Calculated properties

Task: estimate the HSE06-D3(BJ)//r2SCAN+rVV10 result for the etch step CF3I(g) → CF3 (on 1 O) + I (on 2 Zn) (CF3I breaking its C-I bond) on bare amorphous InGaZnO4 (1.16 nm² cell) (remark: not checked against measurements; one patch of a glass that a learned potential made).
Answer: activation energy from the adsorbed state 1.79 eV, energy of the transition state with respect to the infinitely separated reactants 0.77 eV and ΔE‡_rev 3.93 eV

Task: estimate the r2SCAN+rVV10 result for a surface O atom (bonded to Si; accepting an H bond from N, accepting an H bond from O; 0.2 Å below the adsorbate-free surface's top heavy atom) beside reacted NMe3 (turned into C3H10N (with H from the slab, with no bond to the surface)) on am-SiO₂ with a surface OH concentration of 4.1 per nm² (at a coverage of 0.69/nm²) (remark: one small patch, and a learned potential made the glass; the surface is metastable, as it has a lower form; other products may be lower).
Answer: length of the O–Si bond 1.58 Å, H-bond distance as acceptor, measured to the H on the donor O 1.43 Å and H-bond distance as acceptor, measured to the H on the donor N 1.54 Å